At the r²SCAN+rVV10 level, AlN (wurtzite), Si content 18.8% of cation sites, compensating cation vacancies 6.25% of cation sites (stress-free, Al36Si9N48 SQS supercell, one configuration) shows a longitudinal sound speed along c at open circuit of 10.80 km/s.